Co2 Mn1 Ni1 Sb3 V2 (Imm2), u: 3.0, double counting: fixed, bands: r2scan, kelvin: 600 / r2SCAN+DMFT at 600 K with U = 3 eV and a fixed double counting / sensitivity of the electrical resistivity to a factor-of-ten decrease in the assumed scattering rate 39 % / paramagnetic PF (DMFT, 600 K) 30.0 μW/(cm K²) / paramagnetic DMFT electronic thermal conductivity at 600 K 1.9 W/(m K)
Fe3 Ga2 Mn4 (P-1) / r2SCAN+DMFT at 600 K with a fixed double counting / sensitivity of the electrical resistivity to a factor-of-ten decrease in the assumed scattering rate 1 % / paramagnetic PF (DMFT, 600 K) 0.0 μW/(cm K²) / paramagnetic DMFT electronic thermal conductivity at 600 K 9.6 W/(m K)
Ir1 Mn1 O4 (Cmmm), double counting: following, bands: r2scan, kelvin: 600 / r2SCAN+DMFT at 600 K / sensitivity of the electrical resistivity to a factor-of-ten decrease in the assumed scattering rate 74 %
LiCuRu4O8 (F-43m), double counting: following, bands: r2scan, kelvin: 600 / r2SCAN+DMFT at 600 K / sensitivity of the electrical resistivity to a factor-of-ten decrease in the assumed scattering rate 13 % / paramagnetic DMFT electronic thermal conductivity at 600 K 2.2 W/(m K)
Ga2 Ge1 La3 O27 Sr6 V6 (P-31m), double counting: following, bands: r2scan, kelvin: 600 / r2SCAN+DMFT at 600 K / sensitivity of the electrical resistivity to a factor-of-ten decrease in the assumed scattering rate 37 % / paramagnetic DMFT electronic thermal conductivity at 600 K 1.9 W/(m K)
Al2 Co4 Mn1 Sc1 (P4/mmm), double counting: fixed, bands: r2scan, kelvin: 600 / r2SCAN+DMFT at 600 K with a fixed double counting / sensitivity of the electrical resistivity to a factor-of-ten decrease in the assumed scattering rate 34 % / paramagnetic DMFT electronic thermal conductivity at 600 K 6.0 W/(m K)
La1 O6 Rh1 Ru1 Sr1 (Pm), double counting: fixed, bands: r2scan, kelvin: 600 / r2SCAN+DMFT at 600 K with a fixed double counting / sensitivity of the electrical resistivity to a factor-of-ten decrease in the assumed scattering rate 6 % / paramagnetic PF (DMFT, 600 K) 0.2 μW/(cm K²) / paramagnetic DMFT electronic thermal conductivity at 600 K 0.7 W/(m K)
Ca1 Co1 N1 (P42/mmc), double counting: following, bands: r2scan, kelvin: 600 / r2SCAN+DMFT at 600 K / sensitivity of the electrical resistivity to a factor-of-ten decrease in the assumed scattering rate 21 % / paramagnetic PF (DMFT, 600 K) 0.3 μW/(cm K²) / paramagnetic DMFT electronic thermal conductivity at 600 K 8.9 W/(m K)
Fe2AlB2 MAB phase, double counting: fixed, bands: r2scan, kelvin: 600 / r2SCAN+DMFT at 600 K with a fixed double counting / sensitivity of the electrical resistivity to a factor-of-ten decrease in the assumed scattering rate 28 % / paramagnetic DMFT electronic thermal conductivity at 600 K 11.1 W/(m K)
Al2 Fe3 Mg1 N8 Si2 (P-4), double counting: fixed, bands: r2scan, kelvin: 600 / r2SCAN+DMFT at 600 K with a fixed double counting / sensitivity of the electrical resistivity to a factor-of-ten decrease in the assumed scattering rate 6 % / paramagnetic PF (DMFT, 600 K) 0.2 μW/(cm K²) / paramagnetic DMFT electronic thermal conductivity at 600 K 1.3 W/(m K)
Fe3CoSi4 (P21), double counting: fixed, bands: r2scan, kelvin: 600 / r2SCAN+DMFT at 600 K with a fixed double counting / sensitivity of the electrical resistivity to a factor-of-ten decrease in the assumed scattering rate 51 %
Co8 Pt1 (I4/mmm), double counting: fixed, bands: r2scan, kelvin: 600 / r2SCAN+DMFT at 600 K with a fixed double counting / sensitivity of the electrical resistivity to a factor-of-ten decrease in the assumed scattering rate 46 %
Cr6 Ga1 Ge5 Tm1 (Pm), double counting: fixed, bands: r2scan, kelvin: 600 / r2SCAN+DMFT at 600 K with a fixed double counting / sensitivity of the electrical resistivity to a factor-of-ten decrease in the assumed scattering rate 58 %
Al2 B2 Fe3 (P2/m), double counting: fixed, bands: r2scan, kelvin: 600 / r2SCAN+DMFT at 600 K with a fixed double counting / sensitivity of the electrical resistivity to a factor-of-ten decrease in the assumed scattering rate 31 % / paramagnetic DMFT electronic thermal conductivity at 600 K 6.3 W/(m K)
Fe1 Mn1 N2 (P-4m2), j: 1.15, double counting: fixed, bands: r2scan, kelvin: 600 / r2SCAN+DMFT at 600 K with J = 1.15 eV and a fixed double counting / sensitivity of the electrical resistivity to a factor-of-ten decrease in the assumed scattering rate 2 % / paramagnetic PF (DMFT, 600 K) 0.2 μW/(cm K²) / paramagnetic DMFT electronic thermal conductivity at 600 K 7.2 W/(m K)
Co1 Mn6 Ni1 P24 Th2 (R-3), double counting: fixed, bands: r2scan, kelvin: 600 / r2SCAN+DMFT at 600 K with a fixed double counting / sensitivity of the electrical resistivity to a factor-of-ten decrease in the assumed scattering rate 28 % / paramagnetic DMFT electronic thermal conductivity at 600 K 3.3 W/(m K)
La2Rh2O7 (Fd-3m), double counting: following, bands: r2scan, kelvin: 600 / r2SCAN+DMFT at 600 K / sensitivity of the electrical resistivity to a factor-of-ten decrease in the assumed scattering rate 35 % / paramagnetic DMFT electronic thermal conductivity at 600 K 2.6 W/(m K)
Co2 Cr2 Ga7 Rh2 (R-3m), double counting: fixed, bands: r2scan, kelvin: 600 / r2SCAN+DMFT at 600 K with a fixed double counting / sensitivity of the electrical resistivity to a factor-of-ten decrease in the assumed scattering rate 15 % / paramagnetic PF (DMFT, 600 K) 2.1 μW/(cm K²) / paramagnetic DMFT electronic thermal conductivity at 600 K 9.8 W/(m K)
As1 Mn4 Te2 (I4/mmm), double counting: fixed, bands: r2scan, kelvin: 600 / r2SCAN+DMFT at 600 K with no U on the anions and a fixed double counting / sensitivity of the electrical resistivity to a factor-of-ten decrease in the assumed scattering rate 0.00 % / paramagnetic PF (DMFT, 600 K) 0.9 μW/(cm K²) / paramagnetic DMFT electronic thermal conductivity at 600 K 1.5 W/(m K)
Fe2 Mn2 P1 S3 (Amm2), u: 9.0, double counting: fixed, bands: r2scan, kelvin: 600 / r2SCAN+DMFT at 600 K with U = 9 eV and a fixed double counting / sensitivity of the electrical resistivity to a factor-of-ten decrease in the assumed scattering rate 2 % / paramagnetic PF (DMFT, 600 K) 0.2 μW/(cm K²) / paramagnetic DMFT electronic thermal conductivity at 600 K 3.2 W/(m K)
Co1 Cu3 (P-6m2), double counting: fixed, bands: r2scan, kelvin: 600 / r2SCAN+DMFT at 600 K with a fixed double counting / sensitivity of the electrical resistivity to a factor-of-ten decrease in the assumed scattering rate 51 %
As1 Mn3 N1 (P-4m2), double counting: fixed, bands: r2scan, kelvin: 600 / r2SCAN+DMFT at 600 K with a fixed double counting / sensitivity of the electrical resistivity to a factor-of-ten decrease in the assumed scattering rate 2 % / paramagnetic PF (DMFT, 600 K) 0.3 μW/(cm K²) / paramagnetic DMFT electronic thermal conductivity at 600 K 7.1 W/(m K)
Ta5Co24 (I-43m), double counting: fixed, bands: r2scan, kelvin: 600 / r2SCAN+DMFT at 600 K with a fixed double counting / sensitivity of the electrical resistivity to a factor-of-ten decrease in the assumed scattering rate 9 % / paramagnetic DMFT electronic thermal conductivity at 600 K 13.9 W/(m K)
Cd1 Co5 In10 (Pm) / r2SCAN+DMFT at 600 K with a fixed double counting / sensitivity of the electrical resistivity to a factor-of-ten decrease in the assumed scattering rate 48 %
L12 FePt3, double counting: fixed, bands: r2scan, kelvin: 600 / r2SCAN+DMFT at 600 K with a fixed double counting / sensitivity of the electrical resistivity to a factor-of-ten decrease in the assumed scattering rate 51 %
Co1 Ga1 Mn1 V1 (F-43m), j: 1.1, double counting: fixed, bands: r2scan, kelvin: 600 / r2SCAN+DMFT at 600 K with J = 1.1 eV and a fixed double counting / sensitivity of the electrical resistivity to a factor-of-ten decrease in the assumed scattering rate 67 %
As1 Mn2 Te1 (P-6m2), double counting: fixed, bands: r2scan, kelvin: 600 / r2SCAN+DMFT at 600 K with a fixed double counting / sensitivity of the electrical resistivity to a factor-of-ten decrease in the assumed scattering rate 2 % / paramagnetic PF (DMFT, 600 K) 0.0 μW/(cm K²) / paramagnetic DMFT electronic thermal conductivity at 600 K 6.7 W/(m K)